FeNiPt2 (space group P4/mmm) / AM05 (remark: doubtful: it includes the strain energy of another functional's geometry) / mixing energy relative to Ni3Fe and Pt3Fe in the Pm-3m structure -44.14 meV/atom